DFT results

| compound | symmetry | case | functional | result |
|---|---|---|---|---|
| LuTa$_2$B$_6$ | R-3m, no. 166 | - | r²SCAN | incompressibility 271 GPa |
| copper(I) perrhenate (CuReO$_4$) | Fd-3m, no. 227 | - | r²SCAN | calculated E$_g$^dir 1.96 eV |
| Pb$_3$InTe$_4$ | Pm-3m, no. 221 | - | r²SCAN | net magnetic moment μ 0.0 μB/atom |
| PbZn$_2$O$_4$ | P4$_1$22, no. 91 | substitutional lithium on the zinc site | derived from HSE06, and from the study of a defect (r2SCAN+rVV10, against HSE06's band edges, with one trapped carrier's self-interaction removed) | energy separation between the dopant's acceptor level and the closer band edge 0.71 eV |
| Al3BO6 | Pnma | ion: Cu, by: interstitial, directions: 1 | HSE06 (on a learned potential's structures, which DFT didn't relax again where its forces were small, with any size correction from that potential's own relaxations, and in HSE06's lattice) | E$_m$ (Cu_i, lowest-barrier path, HSE06) 1.41 eV |
| La2GaAlO6 | C2/m | - | r2SCAN+U | net magnetic moment μ 0.0 μB/atom |
| L10 PtHg | - | slab: large | RPBE | DFT-RPBE adsorption energy E$_{ads}$ of H -0.06 eV |
| ScAlF6 | R-3 | - | r²SCAN | mean atomic volume 13 Å^3/atom |
| Ag$_2$Ga$_2$Te$_3$S | C2, no. 5 | - | r2SCAN+rVV10 | net magnetic moment μ 0.0 μB/atom |
| Co$_{18}$Ni$_{14}$IrCu$_7$ | R3m, no. 160 | (0001)-oriented surface | RPBE | DFT-RPBE adsorption energy E$_{ads}$ of C 2.67 eV |
| FeInV2O8 | C2/m | - | harmonic phonons (r2SCAN+U, with PBEsol+U's Born charges) | lowest optical phonon frequency at Γ from r2SCAN+U (negative if imaginary) 128 cm⁻¹; highest zone-centre mode frequency from r²SCAN+U, neglecting LO–TO splitting 932 cm⁻¹; lowest phonon frequency at cell-doubling wave vectors (r2SCAN+U, negative if imaginary) 71 cm⁻¹; lowest phonon frequency ω$_{min}$ in r2SCAN+U (negative if imaginary, otherwise set to 0) 0 cm⁻¹; maximum phonon frequency ω$_{max}$ calculated with r²SCAN+U 1000 cm⁻¹; ⟨ω$_{ph}$⟩ (r2SCAN+U) 398 cm⁻¹ |
| LiYMg$_6$ | P-43m, no. 215 | compare: mixture | PBEsol | PBEsol equilibrium volume 23.56 Å^3/atom; formation energy calculated with the PBEsol functional -0.013 eV per atom; highest PBEsol on-site magnetic moment 0.00 Bohr magnetons |
| MoFe$_3$Al$_2$ | P-3m1, no. 164 | - | r²SCAN | incompressibility 234 GPa |
| Ta$_{35}$AgTe$_5$Se$_5$ | P2, no. 3 | - | r2SCAN+rVV10 | rigidity modulus 26 GPa; modulus of elasticity 72 GPa |
| Ti2Pt3AuAl14 | Amm2 | - | r²SCAN | enthalpy of formation -0.7 eV per atom |
| ordered In$_{1.5}$Ga$_{0.5}$O$_3$ | Pnma, no. 62 | - | HSE06 | calculated bandgap energy 2.8 eV |